Simulation summary

DD-r2SCAN + one-dimensional multiphonon theory with HSE06 coupling run on anatase TiO2 in I41/amd, Zn on Ti's site, net spin 2 μB at charge +2 and 1 μB at charge +1 (remark: the same atoms are lower as another defect; from an extrapolated curve; other routes probably dominate; such values missed their lab check badly, and real capture can be far faster) finished: direct non-radiative multiphonon capture cross-section for electrons at 300 K, defect initially in charge state +2 = 4.2e-22 cm²
HISS + one-dimensional multiphonon theory with HSE06 coupling run on Si-I, Na(i)–C(Si) pair, net spin 1 μB at charge 0 and 0 μB at charge -1 (remark: one charge is never the lowest (negative U); the pair isn't bound at some charges; such values missed their lab check badly, and real capture can be far faster) finished: direct non-radiative multiphonon capture cross-section for electrons at 300 K, defect initially in charge state 0 = 4.7e-15 cm²
DD-r2SCAN + one-dimensional multiphonon theory with HSE06 coupling run on 4H-SiC, V(Si)–Ge(Si) pair, on the hexagonal site of Si and the hexagonal site of Si, net spin 3 μB at charge -1 and 2 μB at charge -2, in a metastable form at charge -2 (remark: the spin is unsure; the pair isn't bound at some charges; from an extrapolated curve; such values missed their lab check badly, and real capture can be far faster) finished: direct non-radiative multiphonon capture cross-section for electrons at 300 K, defect initially in charge state -1 = 1.1e-18 cm²
DD-r2SCAN + one-dimensional multiphonon theory with HSE06 coupling run on ZnGaInO4 in P2/m, Sn(Ga)–Li(Zn) pair, with its cations ordered, net spin 1 μB at charge +1 and 0 μB at charge 0 (remark: from an extrapolated curve; such values missed their lab check badly, and real capture can be far faster) finished: hole capture cross section by direct multiphonon emission at 300 K for the defect in charge state 0 = 8.9e-15 cm²
HISS + one-dimensional multiphonon theory with HSE06 coupling run on monoclinic Ga2O3, Au(Ga) center, on the Ga site with 6 O neighbours at a mean 2.00 Å, net spin 0 μB at charge 0 and 1 μB at charge -1 (remark: such values missed their lab check badly, and real capture can be far faster) finished: direct non-radiative multiphonon capture cross-section for electrons at 300 K, defect initially in charge state 0 = 1.2e-15 cm²
r2SCAN + one-dimensional multiphonon theory with HSE06 coupling run on monoclinic ZrO2, Mn(Zr) center, net spin 4 μB at charge -1 and 5 μB at charge -2 (remark: from an extrapolated curve; such values missed their lab check badly, and real capture can be far faster) finished: direct non-radiative multiphonon capture cross-section for electrons at 300 K, defect initially in charge state -1 = 5.2e-18 cm²
HSE06 + one-dimensional multiphonon theory run on antiferrodistortive TiSrO3, Tc(Ti) center, net spin 1 μB at charge +2 and 2 μB at charge +1 (remark: the carrier changes its orbital on the way; depends on the cell's size; may include a distortion of the host itself; from an extrapolated curve; other routes probably dominate; such values missed their lab check badly, and real capture can be far faster) finished: direct non-radiative multiphonon capture cross-section for electrons at 300 K, defect initially in charge state +2 = 1.1e-17 cm², direct non-radiative multiphonon capture cross-section for electrons at 150 K, defect initially in charge state +2 = 7.9e-18 cm², direct non-radiative multiphonon capture cross-section for electrons at 450 K, defect initially in charge state +2 = 2e-17 cm², electron capture coefficient C_n at 300 K by direct multiphonon capture, initial charge state +2 = 1.3e-10 cm³/s, E_a of the electron capture cross section around 300 K, defect initially in charge state +2 = 0.03 eV
r2SCAN + one-dimensional multiphonon theory with HSE06 coupling run on sapphire (Al2O3), Li(Al) center, net spin 2 μB at charge +2 and 1 μB at charge +1 (remark: the spin is unsure; one charge would lose its carrier to a band; from an extrapolated curve; such values missed their lab check badly, and real capture can be far faster) finished: hole capture cross section by direct multiphonon emission at 300 K for the defect in charge state +1 = 1e-23 cm²
HSE06 + one-dimensional multiphonon theory run on 3C-GaP, As(Ga) center, net spin 0 μB at charge +2 and 1 μB at charge +1 (remark: the same atoms are lower as another defect; other routes probably dominate; depends on where the coupling is taken; such values missed their lab check badly, and real capture can be far faster) finished: hole capture cross section by direct multiphonon emission at 300 K for the defect in charge state +1 = 6.6e-22 cm², hole capture cross section by direct multiphonon emission at 150 K for the defect in charge state +1 = 2e-23 cm², hole capture cross section by direct multiphonon emission at 450 K for the defect in charge state +1 = 7.3e-21 cm², C_p (300 K, direct multiphonon capture, defect charge q = +1 before capture) = 9.5e-15 cm³/s, apparent activation energy E_σ for hole capture at charge +1, from the cross-section near 300 K = 0.15 eV
DD-r2SCAN + one-dimensional multiphonon theory with HSE06 coupling run on ordered Hf0.5Zr0.5O2 in Pc, Ta(Hf) center, net spin 1 μB at charge -2 and 0 μB at charge -3 (remark: one charge is never the lowest (negative U); a lower electronic state was found; such values missed their lab check badly, and real capture can be far faster) finished: direct non-radiative multiphonon capture cross-section for electrons at 300 K, defect initially in charge state -2 = 1.6e-17 cm²
r2SCAN + one-dimensional multiphonon theory with HSE06 coupling run on zinc-blende BN, H(i) center, net spin 1 μB at charge 0 and 0 μB at charge -1, in a metastable form at charge 0 (remark: depends on where the coupling is taken; such values missed their lab check badly, and real capture can be far faster) finished: direct non-radiative multiphonon capture cross-section for electrons at 300 K, defect initially in charge state 0 = 2.1e-15 cm²
HSE06 + one-dimensional multiphonon theory run on zinc-blende GaSb in F-43m, V(Sb) center, net spin 1 μB at charge 0 and 0 μB at charge -1 (remark: one charge is never the lowest (negative U); the same atoms are lower as another defect; one vibration describes it poorly; from an extrapolated curve; near or past the s-wave limit, so it only shows fast capture; such values missed their lab check badly, and real capture can be far faster) finished: hole capture cross section by direct multiphonon emission at 300 K for the defect in charge state -1 = 2.8e-13 cm², hole capture cross section by direct multiphonon emission at 150 K for the defect in charge state -1 = 6.5e-13 cm², hole capture cross section by direct multiphonon emission at 450 K for the defect in charge state -1 = 1.6e-13 cm², C_p (300 K, direct multiphonon capture, defect charge q = -1 before capture) = 4.8e-06 cm³/s, apparent activation energy E_σ for hole capture at charge -1, from the cross-section near 300 K = -0.03 eV
DD-r2SCAN + one-dimensional multiphonon theory with HSE06 coupling run on B1 MgO, Rh(Mg) center, net spin 1 μB at charge 0 and 2 μB at charge -1 (remark: the carrier changes its orbital on the way; depends on where the coupling is taken; such values missed their lab check badly, and real capture can be far faster) finished: direct non-radiative multiphonon capture cross-section for electrons at 300 K, defect initially in charge state 0 = 8.2e-21 cm²
DD-r2SCAN + one-dimensional multiphonon theory with HSE06 coupling run on wurtzite GaN in P63mc, Cd on Ga's site next to a vacancy of Ga, net spin 2 μB at charge +2 and 1 μB at charge +1 (remark: the same atoms are lower as another defect; from an extrapolated curve; such values missed their lab check badly, and real capture can be far faster) finished: hole capture cross section by direct multiphonon emission at 300 K for the defect in charge state +1 = 3.2e-18 cm²
DD-r2SCAN + one-dimensional multiphonon theory with HSE06 coupling run on diamond-cubic Ge in Fd-3m, B on Ge's site next to S on Ge's site, net spin 0 μB at charge +1 and 1 μB at charge 0 (remark: from an extrapolated curve; such values missed their lab check badly, and real capture can be far faster) finished: hole capture cross section by direct multiphonon emission at 300 K for the defect in charge state 0 = 5.5e-15 cm²
DD-r2SCAN + one-dimensional multiphonon theory with HSE06 coupling run on cubic GaAs, V(Ga)–Te(As) pair, net spin 2 μB at charge 0 and 1 μB at charge -1 (remark: from an extrapolated curve; such values missed their lab check badly, and real capture can be far faster) finished: hole capture cross section by direct multiphonon emission at 300 K for the defect in charge state -1 = 1.4e-14 cm²
DD-r2SCAN + one-dimensional multiphonon theory with HSE06 coupling run on wurtzite ZnO in P6_3mc, V(O)–Cu(Zn) pair, net spin 1 μB at charge 0 and 0 μB at charge -1 (remark: one charge is never the lowest (negative U); the carrier changes its orbital on the way; from an extrapolated curve; other routes probably dominate; such values missed their lab check badly, and real capture can be far faster) finished: hole capture cross section by direct multiphonon emission at 300 K for the defect in charge state -1 = 7e-20 cm²
r2SCAN + one-dimensional multiphonon theory with HSE06 coupling run on zinc-blende CdTe in F-43m, Re(Cd) center, net spin 4 μB at charge +1 and 5 μB at charge 0, in a metastable form at charge +1 (remark: other routes probably dominate; such values missed their lab check badly, and real capture can be far faster) finished: direct non-radiative multiphonon capture cross-section for electrons at 300 K, defect initially in charge state +1 = 7.1e-20 cm²
DD-r2SCAN + one-dimensional multiphonon theory with HSE06 coupling run on monoclinic HfO2, H(i)–Ca(Hf) pair, net spin 1 μB at charge -2 and 0 μB at charge -3, in a metastable form at charge -2 (remark: one charge is never the lowest (negative U); the pair isn't bound at some charges; depends on where the coupling is taken; such values missed their lab check badly, and real capture can be far faster) finished: direct non-radiative multiphonon capture cross-section for electrons at 300 K, defect initially in charge state -2 = 1.3e-19 cm²
HSE06 + one-dimensional multiphonon theory run on bixbyite In2O3 in Ia-3, Mg on In's site next to a vacancy of In, on the In site with 6 O neighbours at a mean 2.18 Å and the In site with 6 O neighbours at a mean 2.19 Å, net spin 3 μB at charge +1 and 2 μB at charge 0 (remark: the same atoms are lower as another defect; the carrier changes its orbital on the way; the host also self-traps holes; from an extrapolated curve; such values missed their lab check badly, and real capture can be far faster) finished: hole capture cross section by direct multiphonon emission at 300 K for the defect in charge state 0 = 4.5e-15 cm², hole capture cross section by direct multiphonon emission at 150 K for the defect in charge state 0 = 7.4e-15 cm², hole capture cross section by direct multiphonon emission at 450 K for the defect in charge state 0 = 3.2e-15 cm², C_p (300 K, direct multiphonon capture, defect charge q = 0 before capture) = 2.4e-08 cm³/s, apparent activation energy E_σ for hole capture at charge 0, from the cross-section near 300 K = -0.02 eV
r2SCAN + one-dimensional multiphonon theory with HSE06 coupling run on wurtzite AlN in P6_3mc, Ir(Al) center, net spin 2 μB at charge 0 and 3 μB at charge -1 (remark: depends on where the coupling is taken; such values missed their lab check badly, and real capture can be far faster) finished: direct non-radiative multiphonon capture cross-section for electrons at 300 K, defect initially in charge state 0 = 3.1e-18 cm²
HSE06 + one-dimensional multiphonon theory run on sphalerite (ZnS), P(S) center, net spin 0 μB at charge +1 and 1 μB at charge 0 (remark: one vibration describes it poorly; from an extrapolated curve; such values missed their lab check badly, and real capture can be far faster) finished: hole capture cross section by direct multiphonon emission at 300 K for the defect in charge state 0 = 1.4e-16 cm², hole capture cross section by direct multiphonon emission at 150 K for the defect in charge state 0 = 3.5e-19 cm², hole capture cross section by direct multiphonon emission at 450 K for the defect in charge state 0 = 9.4e-16 cm², C_p (300 K, direct multiphonon capture, defect charge q = 0 before capture) = 1.7e-09 cm³/s, apparent activation energy E_σ for hole capture at charge 0, from the cross-section near 300 K = 0.15 eV
HSE06 + one-dimensional multiphonon theory run on beta-Si3N4, H(i)–Ge(Si) pair, net spin 1 μB at charge 0 and 0 μB at charge -1 (remark: it has rearranged away from the named sites; one charge is never the lowest (negative U); other routes probably dominate; such values missed their lab check badly, and real capture can be far faster) finished: hole capture cross section by direct multiphonon emission at 300 K for the defect in charge state -1 = 6.8e-18 cm², hole capture cross section by direct multiphonon emission at 150 K for the defect in charge state -1 = 4.8e-18 cm², hole capture cross section by direct multiphonon emission at 450 K for the defect in charge state -1 = 1.4e-17 cm², C_p (300 K, direct multiphonon capture, defect charge q = -1 before capture) = 7.8e-11 cm³/s, apparent activation energy E_σ for hole capture at charge -1, from the cross-section near 300 K = 0.03 eV
HISS + one-dimensional multiphonon theory with HSE06 coupling run on α-SnO in P4/nmm, V(O) center, net spin 0 μB at charge +2 and 1 μB at charge +1 (remark: one charge is never the lowest (negative U); such values missed their lab check badly, and real capture can be far faster) finished: hole capture cross section by direct multiphonon emission at 300 K for the defect in charge state +1 = 2.5e-16 cm²